Relaxed structures from a DFT study of RuO4 adsorbed on Si(111), with one Cl on each top Si atom

They can include metastable forms and reference structures, such as a clean host or a free molecule. Learned potentials proposed many of the starting structures, and made any amorphous part.

A slab (Cl9H9O4RuSi54), relaxed in r2SCAN+rVV10 with the first 27 atoms held:
77
Lattice="11.531 0 0 -5.7655 9.9862 0 0 0 28" pbc="T T F"
H 1.921 1.11 5
H 5.765 1.11 5
H 9.609 1.11 5
H 0 4.439 5
H 3.843 4.439 5
H 7.687 4.439 5
H -1.922 7.767 5
H 1.921 7.767 5
H 5.765 7.767 5
Si 1.922 1.11 6.495
Si 5.766 1.11 6.495
Si 9.609 1.11 6.495
Si 0 4.438 6.495
Si 3.844 4.438 6.495
Si 7.687 4.438 6.495
Si -1.922 7.767 6.495
Si 1.922 7.767 6.495
Si 5.766 7.767 6.495
Si 0 0 7.28
Si 3.844 0 7.28
Si 7.687 0 7.28
Si -1.922 3.329 7.28
Si 1.922 3.329 7.28
Si 5.766 3.329 7.28
Si -3.844 6.657 7.28
Si 0 6.657 7.28
Si 3.844 6.657 7.28
Si 0 -0.001 9.629
Si 3.845 -0.001 9.629
Si 7.688 0 9.63
Si -1.922 3.328 9.629
Si 1.922 3.329 9.628
Si 5.767 3.328 9.629
Si -3.843 6.657 9.627
Si 0 6.658 9.629
Si 3.844 6.658 9.629
Si 0.001 2.218 10.414
Si 3.845 2.219 10.414
Si 7.688 2.218 10.418
Si -1.921 5.548 10.414
Si 1.923 5.548 10.414
Si 5.767 5.548 10.414
Si -3.843 8.876 10.414
Si 0.002 8.876 10.418
Si 3.844 8.876 10.418
Si 0 2.218 12.769
Si 3.846 2.218 12.769
Si 7.688 2.218 12.775
Si -1.923 5.548 12.769
Si 1.923 5.549 12.769
Si 5.768 5.548 12.769
Si -3.843 8.874 12.769
Si 0.002 8.877 12.775
Si 3.844 8.877 12.775
Si 1.923 1.107 13.534
Si 5.766 1.109 13.547
Si 9.612 1.109 13.547
Si 0 4.438 13.534
Si 3.846 4.438 13.534
Si 7.689 4.437 13.543
Si -1.92 7.766 13.543
Si 1.923 7.765 13.547
Si 5.767 7.766 13.542
Cl 1.924 1.093 15.597
Cl 5.753 1.117 15.609
Cl 9.625 1.116 15.608
Cl -0.01 4.444 15.597
Cl 3.859 4.445 15.597
Cl 7.69 4.438 15.604
Cl -1.921 7.765 15.604
Cl 1.924 7.75 15.609
Cl 5.769 7.765 15.604
O 0.552 2.534 18.231
O 3.3 2.533 18.227
O 1.927 4.913 18.23
Ru 1.927 3.326 18.791
O 1.929 3.326 20.473

A slab (Cl9H9O4RuSi54), relaxed in r2SCAN+rVV10 with the first 27 atoms held:
77
Lattice="11.531 0 0 -5.7655 9.9862 0 0 0 28" pbc="T T F"
H 1.921 1.11 5
H 5.765 1.11 5
H 9.609 1.11 5
H 0 4.439 5
H 3.843 4.439 5
H 7.687 4.439 5
H -1.922 7.767 5
H 1.921 7.767 5
H 5.765 7.767 5
Si 1.922 1.11 6.495
Si 5.766 1.11 6.495
Si 9.609 1.11 6.495
Si 0 4.438 6.495
Si 3.844 4.438 6.495
Si 7.687 4.438 6.495
Si -1.922 7.767 6.495
Si 1.922 7.767 6.495
Si 5.766 7.767 6.495
Si 0 0 7.28
Si 3.844 0 7.28
Si 7.687 0 7.28
Si -1.922 3.329 7.28
Si 1.922 3.329 7.28
Si 5.766 3.329 7.28
Si -3.844 6.657 7.28
Si 0 6.657 7.28
Si 3.844 6.657 7.28
Si 0 0 9.628
Si 3.844 0 9.628
Si 7.688 0 9.628
Si -1.921 3.33 9.629
Si 1.922 3.329 9.628
Si 5.766 3.329 9.628
Si -3.842 6.657 9.629
Si -0.001 6.657 9.629
Si 3.844 6.657 9.628
Si 0.001 2.219 10.414
Si 3.845 2.219 10.415
Si 7.689 2.219 10.414
Si -1.921 5.547 10.421
Si 1.922 5.548 10.414
Si 5.767 5.548 10.414
Si -3.843 8.875 10.414
Si 0.001 8.875 10.414
Si 3.845 8.876 10.415
Si -0.001 2.22 12.768
Si 3.845 2.219 12.771
Si 7.69 2.22 12.769
Si -1.921 5.547 12.779
Si 1.921 5.548 12.769
Si 5.768 5.548 12.769
Si -3.842 8.874 12.769
Si 0 8.874 12.768
Si 3.845 8.876 12.771
Si 1.921 1.108 13.534
Si 5.769 1.108 13.534
Si 9.611 1.109 13.541
Si 0.003 4.437 13.546
Si 3.845 4.44 13.534
Si 7.687 4.436 13.546
Si -1.92 7.768 13.546
Si 1.923 7.766 13.541
Si 5.767 7.766 13.541
Cl 1.912 1.101 15.597
Cl 5.78 1.101 15.597
Cl 9.612 1.111 15.603
Cl 0.017 4.428 15.607
Cl 7.674 4.428 15.607
Cl 3.844 4.451 15.597
Cl -1.92 7.783 15.607
Cl 1.922 7.765 15.603
Cl 5.769 7.765 15.603
O 3.844 0.633 18.23
O 2.473 3.015 18.23
O 5.221 3.011 18.23
Ru 3.846 2.22 18.792
O 3.845 2.22 20.474

A slab (Cl9H9O4RuSi54), relaxed in r2SCAN+rVV10 with the first 27 atoms held:
77
Lattice="11.531 0 0 -5.7655 9.9862 0 0 0 28" pbc="T T F"
H 1.921 1.11 5
H 5.765 1.11 5
H 9.609 1.11 5
H 0 4.439 5
H 3.843 4.439 5
H 7.687 4.439 5
H -1.922 7.767 5
H 1.921 7.767 5
H 5.765 7.767 5
Si 1.922 1.11 6.495
Si 5.766 1.11 6.495
Si 9.609 1.11 6.495
Si 0 4.438 6.495
Si 3.844 4.438 6.495
Si 7.687 4.438 6.495
Si -1.922 7.767 6.495
Si 1.922 7.767 6.495
Si 5.766 7.767 6.495
Si 0 0 7.28
Si 3.844 0 7.28
Si 7.687 0 7.28
Si -1.922 3.329 7.28
Si 1.922 3.329 7.28
Si 5.766 3.329 7.28
Si -3.844 6.657 7.28
Si 0 6.657 7.28
Si 3.844 6.657 7.28
Si 0 0 9.628
Si 3.845 -0.001 9.628
Si 7.687 -0.001 9.628
Si -1.922 3.329 9.629
Si 1.922 3.329 9.629
Si 5.766 3.328 9.627
Si -3.843 6.657 9.629
Si 0 6.657 9.629
Si 3.843 6.657 9.629
Si 0.001 2.219 10.413
Si 3.845 2.219 10.413
Si 7.688 2.219 10.413
Si -1.92 5.548 10.418
Si 1.922 5.548 10.418
Si 5.766 5.547 10.413
Si -3.843 8.876 10.413
Si 0.001 8.875 10.418
Si 3.844 8.876 10.413
Si 0.001 2.22 12.768
Si 3.846 2.219 12.768
Si 7.686 2.219 12.768
Si -1.92 5.548 12.774
Si 1.922 5.548 12.774
Si 5.766 5.545 12.768
Si -3.842 8.875 12.768
Si 0.001 8.875 12.774
Si 3.843 8.875 12.768
Si 1.924 1.109 13.533
Si 5.767 1.108 13.541
Si 9.609 1.109 13.533
Si 0.001 4.436 13.546
Si 3.845 4.437 13.541
Si 7.689 4.437 13.541
Si -1.922 7.767 13.546
Si 1.924 7.767 13.546
Si 5.767 7.765 13.532
Cl 1.936 1.115 15.596
Cl 5.768 1.11 15.603
Cl 9.599 1.115 15.596
Cl 0.002 4.421 15.607
Cl 3.847 4.436 15.603
Cl 7.688 4.436 15.603
Cl -1.934 7.774 15.607
Cl 1.938 7.774 15.607
Cl 5.767 7.75 15.595
O 0.002 1.577 18.234
O -4.39 9.183 18.23
O 4.393 9.183 18.231
Ru 5.767 9.976 18.793
O 5.768 9.973 20.476

A slab (Cl9H9O4RuSi54), relaxed in r2SCAN+rVV10 with the first 27 atoms held:
77
Lattice="11.531 0 0 -5.7655 9.9862 0 0 0 28" pbc="T T F"
H 1.921 1.11 5
H 5.765 1.11 5
H 9.609 1.11 5
H 0 4.439 5
H 3.843 4.439 5
H 7.687 4.439 5
H -1.922 7.767 5
H 1.921 7.767 5
H 5.765 7.767 5
Si 1.922 1.11 6.495
Si 5.766 1.11 6.495
Si 9.609 1.11 6.495
Si 0 4.438 6.495
Si 3.844 4.438 6.495
Si 7.687 4.438 6.495
Si -1.922 7.767 6.495
Si 1.922 7.767 6.495
Si 5.766 7.767 6.495
Si 0 0 7.28
Si 3.844 0 7.28
Si 7.687 0 7.28
Si -1.922 3.329 7.28
Si 1.922 3.329 7.28
Si 5.766 3.329 7.28
Si -3.844 6.657 7.28
Si 0 6.657 7.28
Si 3.844 6.657 7.28
Si 3.84 0.013 9.631
Si -1.916 3.333 9.619
Si 1.923 3.333 9.625
Si 5.774 3.332 9.634
Si 3.862 6.642 9.629
Si -3.845 6.669 9.642
Si -0.004 6.676 9.629
Si 1.914 9.971 9.623
Si 5.766 9.978 9.627
Si -0.001 2.216 10.391
Si 3.846 2.232 10.416
Si 7.702 2.205 10.385
Si -1.918 5.553 10.408
Si 1.918 5.558 10.391
Si -3.836 8.892 10.439
Si -0.018 8.891 10.446
Si 3.841 8.861 10.399
Si 5.788 5.541 10.46
Si 7.691 2.023 12.709
Si -0.023 2.184 12.733
Si -1.885 5.259 12.729
Si 1.883 5.58 12.733
Si 3.807 8.838 12.744
Si 3.838 2.27 12.768
Si 5.62 5.655 12.824
Si -0.044 8.906 12.814
Si -3.897 8.983 12.797
Si 9.623 1.017 13.522
Si 1.899 1.194 13.532
Si 0.074 4.369 13.483
Si 3.753 4.49 13.53
Si 5.742 1.135 13.554
Si 1.871 7.777 13.56
Si 5.733 7.844 13.559
O -2.149 6.53 13.733
Si 8.033 4.002 13.766
O 6.724 4.946 13.794
Si -1.997 8.13 13.824
O 8.529 3.797 15.298
Cl 9.662 0.914 15.576
Cl 1.82 1.301 15.588
Cl 5.9 1.353 15.594
Cl 0.055 4.499 15.56
Cl 3.779 4.485 15.587
Cl 1.894 7.76 15.616
Cl 5.801 7.759 15.613
Cl -1.906 8.542 15.819
Ru 8.8 4.702 16.907
Cl 6.766 4.544 17.753
O -1.694 5.556 17.806

A slab (Cl9H9O4RuSi54), relaxed in r2SCAN+rVV10 with the first 27 atoms held:
77
Lattice="11.531 0 0 -5.7655 9.9862 0 0 0 28" pbc="T T F"
H 1.921 1.11 5
H 5.765 1.11 5
H 9.609 1.11 5
H 0 4.439 5
H 3.843 4.439 5
H 7.687 4.439 5
H -1.922 7.767 5
H 1.921 7.767 5
H 5.765 7.767 5
Si 1.922 1.11 6.495
Si 5.766 1.11 6.495
Si 9.609 1.11 6.495
Si 0 4.438 6.495
Si 3.844 4.438 6.495
Si 7.687 4.438 6.495
Si -1.922 7.767 6.495
Si 1.922 7.767 6.495
Si 5.766 7.767 6.495
Si 0 0 7.28
Si 3.844 0 7.28
Si 7.687 0 7.28
Si -1.922 3.329 7.28
Si 1.922 3.329 7.28
Si 5.766 3.329 7.28
Si -3.844 6.657 7.28
Si 0 6.657 7.28
Si 3.844 6.657 7.28
Si 0.003 0.01 9.644
Si -1.927 3.345 9.627
Si 1.911 3.34 9.628
Si 5.736 3.264 9.585
Si 7.683 6.638 9.626
Si 0.011 6.666 9.631
Si 3.857 6.684 9.648
Si -1.925 9.961 9.627
Si 1.965 9.98 9.648
Si 5.763 5.465 10.312
Si -0.01 2.236 10.418
Si 3.807 2.191 10.41
Si 7.674 2.234 10.388
Si -1.914 5.562 10.422
Si 1.936 5.561 10.417
Si -3.848 8.854 10.418
Si 0.026 8.888 10.412
Si 3.886 8.897 10.535
Si 5.634 5.377 12.627
Si 7.518 2.435 12.718
Si 3.744 2.149 12.764
Si -0.067 2.265 12.771
Si -1.907 5.612 12.782
Si 1.936 5.587 12.772
Si -3.698 8.899 12.761
Si 0.086 8.922 12.764
Si 3.697 9.198 12.922
O 5.245 6.929 12.995
Si 1.828 1.091 13.54
Si 5.721 1.157 13.534
Si 9.399 1.431 13.543
Si 3.772 4.325 13.518
Si 0.012 4.481 13.541
Si 7.625 4.618 13.529
Si -1.799 7.826 13.55
Si 1.967 7.8 13.586
Si 6.087 7.972 13.919
O 4.959 9.124 14.014
O 6.526 7.327 15.315
Cl 1.83 1.025 15.601
Cl 5.733 1.149 15.593
Cl 9.415 1.471 15.601
Cl 3.876 4.446 15.579
Cl 0.036 4.478 15.603
Cl 7.618 4.475 15.611
Cl -1.774 7.812 15.612
Cl 1.982 7.766 15.646
Ru 6.261 6.726 17.072
Cl 5.496 8.626 17.899
O 6.253 5.479 18.096

A slab (Cl9H9O4RuSi54), relaxed in r2SCAN+rVV10 with the first 27 atoms held:
77
Lattice="11.531 0 0 -5.7655 9.9862 0 0 0 28" pbc="T T F"
H 1.921 1.11 5
H 5.765 1.11 5
H 9.609 1.11 5
H 0 4.439 5
H 3.843 4.439 5
H 7.687 4.439 5
H -1.922 7.767 5
H 1.921 7.767 5
H 5.765 7.767 5
Si 1.922 1.11 6.495
Si 5.766 1.11 6.495
Si 9.609 1.11 6.495
Si 0 4.438 6.495
Si 3.844 4.438 6.495
Si 7.687 4.438 6.495
Si -1.922 7.767 6.495
Si 1.922 7.767 6.495
Si 5.766 7.767 6.495
Si 0 0 7.28
Si 3.844 0 7.28
Si 7.687 0 7.28
Si -1.922 3.329 7.28
Si 1.922 3.329 7.28
Si 5.766 3.329 7.28
Si -3.844 6.657 7.28
Si 0 6.657 7.28
Si 3.844 6.657 7.28
Si 0.004 0.01 9.644
Si -1.928 3.345 9.627
Si 1.911 3.34 9.628
Si 5.736 3.264 9.585
Si 7.684 6.638 9.626
Si 0.011 6.666 9.631
Si 3.857 6.684 9.648
Si -1.925 9.961 9.627
Si 1.965 9.98 9.648
Si 5.764 5.464 10.311
Si -0.01 2.236 10.418
Si 3.807 2.191 10.411
Si 7.674 2.233 10.387
Si -1.914 5.562 10.422
Si 1.936 5.561 10.416
Si -3.848 8.854 10.419
Si 0.026 8.888 10.412
Si 3.886 8.896 10.534
Si 5.634 5.377 12.625
Si 7.518 2.434 12.717
Si 3.743 2.148 12.766
Si -0.067 2.264 12.771
Si -1.908 5.611 12.782
Si 1.934 5.587 12.771
Si -3.701 8.897 12.762
Si 0.084 8.921 12.764
Si 3.697 9.197 12.921
O 5.243 6.929 12.992
Si 1.826 1.09 13.541
Si 5.721 1.156 13.534
Si 9.398 1.43 13.542
Si 3.772 4.326 13.515
Si 0.011 4.481 13.54
Si 7.625 4.617 13.528
Si -1.801 7.825 13.551
Si 1.966 7.8 13.585
Si 6.085 7.968 13.922
O 4.957 9.12 14.014
O 6.527 7.323 15.315
Cl 1.829 1.028 15.602
Cl 5.733 1.149 15.593
Cl 9.415 1.469 15.601
Cl 0.038 4.477 15.602
Cl 3.883 4.456 15.578
Cl 7.62 4.468 15.609
Cl -1.775 7.81 15.613
Cl 1.985 7.765 15.646
Ru 6.185 6.709 17.066
Cl 5.392 8.586 17.921
O 6.138 5.428 18.064
